DFT results

With HSEsol, we obtain for Pb$_3$Se$_2$Br$_2$ [C2/m] a magnetic moment of 0.0 μB/atom. Calculations on K$_2$SrWO$_5$ [P4/nmm] with r²SCAN yield a magnetic moment of 0.0 μB/atom. Calculations on CrTiO3 [R3c] with r2SCAN+rVV10 yield a magnetic moment of 0.8 μB/atom. Calculations on Ba2SrSnN [P4/mmm] with GGA-PBEsol (remark: the magnetic order is undecided) yield a magnetic moment of 0.1 μB/atom. Calculations on PdGaAl [F-43m] with r²SCAN yield a magnetic moment of 0.0 μB/atom. With r²SCAN, we obtain for KBa2Nb3O10 [I4mm] a magnetic moment of 0.0 μB/atom. With r²SCAN, we obtain for K$_2$ReOF$_4$ [P4/mmm] a magnetic moment of 0.0 μB/atom. With r²SCAN, we obtain for Li$_3$Sc$_3$As$_4$ [R$\bar{3}$m] a magnetic moment of 0.0 μB/atom. With GGA-PBE, we obtain for lead hexafluorozirconate [Fm$\bar{3}$m] a magnetic moment of 0.0 μB/atom. With r²SCAN, we obtain for ScNiRhGe$_3$ [I4/mmm] a magnetic moment of 0.0 μB/atom. Calculations on YBiAl$_3$Se$_5$ [P$\bar{3}$1m] with r2SCAN+rVV10 yield a magnetic moment of 0.0 μB/atom. With r²SCAN, we obtain for NbGaSi [C2/c] a magnetic moment of 0.0 μB/atom. Calculations on Bi$_2$AuO$_4$Br [I4/mcm] with r2SCAN+rVV10 yield a magnetic moment of 0.0 μB/atom. Calculations on Ba$_5$Bi$_3$Br [P6$_3$/mcm] with GGA-PBE yield a magnetic moment of 0.0 μB/atom. With r²SCAN, we obtain for Ca(O2)2 [P4/mmm] a magnetic moment of 0.0 μB/atom. Calculations on LiNiF3 [P1] with r2SCAN+rVV10 yield a magnetic moment of 0.0 μB/atom. With r2SCAN+U, we obtain for KLiUF8 [No. 82] a magnetic moment of 0.0 μB/atom. With GGA-PBE, we obtain for ScNiBe$_2$ [C2/m] a magnetic moment of 0.0 μB/atom. Calculations on NiMo$_2$O$_7$ [C2/c] with r²SCAN (remark: the magnetic order is undecided) yield a magnetic moment of 0.2 μB/atom. With r2SCAN+U, we obtain for Ca$_3$CoMnO$_6$ [C2/c] a magnetic moment of 0.0 μB/atom. With r²SCAN, we obtain for MnGaAs$_2$ [I$\bar{4}$2d] a magnetic moment of 1.0 μB/atom. With r2SCAN+rVV10, we obtain for CdSeO4 [Cmcm] a magnetic moment of 0.0 μB/atom. With r²SCAN, we obtain for BaPr2Sc2O7 [P42/mnm] (remark: 4f moments left out) a magnetic moment of 0.0 μB/atom. With r2SCAN+rVV10, we obtain for In$_4$As$_2$Se$_3$ [Imm2] a magnetic moment of 0.0 μB/atom. Calculations on MnIF$_7$ [P4/nmm] with r²SCAN yield a magnetic moment of 0.0 μB/atom. Calculations on MnO(OH)2 [Cm] with r2SCAN+rVV10 yield a magnetic moment of 0.0 μB/atom. With r²SCAN, we obtain for sulvanite-type copper tantalum selenide [P$\bar{4}$3m] a magnetic moment of 0.0 μB/atom. Calculations on potassium hydrogen sulfate [P1] with r2SCAN+rVV10 yield a magnetic moment of 0.0 μB/atom. With r²SCAN, we obtain for YPdSi [Pmmn] a magnetic moment of 0.0 μB/atom. Calculations on CrMnRuAl [F-43m] with r²SCAN yield a magnetic moment of 0.0 μB/atom. With GGA-PBE, we obtain for TbCuZn [Pnma] (remark: 4f moments left out) a magnetic moment of 0.0 μB/atom. With r²SCAN, we obtain for PdPtCu$_2$ [Fm$\bar{3}$m] a magnetic moment of 0.0 μB/atom.